{"formula": "α-cristobalite SiO₂(101) at a single-silanol coverage of 4.9 groups/nm²", "case": "etch step (*O)TiF3 + H2O(g) → *OH + TiF3(OH)(g) (H2O breaking the last Ti-O back bond; once the site has reacted with 2 HF; Ti in place of the reacting Si atom; the site also has a dative bond to *OH), supercell cross-section 1.63 nm²", "xc": "r2SCAN+rVV10", "change in outward dipole moment per cell after the reaction step and removal of any gaseous product, relative to the surface before the step [e Å]": 0.10}
{"formula": "Si(110), with one H on each top Si atom", "case": "etch step H2O2(g) → H2O (near the surface, with no covalent bond to it) + O (on the site's own Si and its neighbour H), with the surface's Si-H parted (the first reaction of H2O2 near the Si-Si back bond of (*Si)(*SiH)2SiH), 1.25 nm² cell", "xc": "r2SCAN+rVV10", "transition-state shift in the cell's outward dipole moment, referenced to the surface before the step [e Å]": -0.09, "charge q on the reacting Si at the TS geometry by Hirshfeld partitioning [e]": 0.00, "outward supercell dipole with surface-bound products minus that of the starting surface [e Å]": 0.01}
{"formula": "H-terminated Ge(111) (one H per surface Ge atom)", "case": "etch step (*Ge)GeH2F + HF(g) → *GeH + GeH2F2(g) (HF breaking the last Ge-Ge back bond), supercell cross-section 1.25 nm²", "xc": "r2SCAN+rVV10", "transition-state shift in the cell's outward dipole moment, referenced to the surface before the step [e Å]": 0.03, "charge q on the reacting F at the TS geometry by Hirshfeld partitioning [e]": -0.24, "charge q on the reacting H at the TS geometry by Hirshfeld partitioning [e]": 0.01, "change in outward dipole moment per cell after the reaction step and removal of any gaseous product, relative to the surface before the step [e Å]": 0.09}
{"formula": "H-terminated Si₀.₅Ge₀.₅(100)-(2×1) with one H per dimer atom", "case": "etch step (*Ge)2(*SiH)Ge• + CF3I(g) → (*Ge)2(*SiH)GeI + CF3(g) (the dangling bond taking I from CF3I), supercell cross-section 1.22 nm²", "xc": "r2SCAN+rVV10", "remark": "one random arrangement of the alloy", "change in outward dipole moment per cell after the reaction step and removal of any gaseous product, relative to the surface before the step [e Å]": -0.19}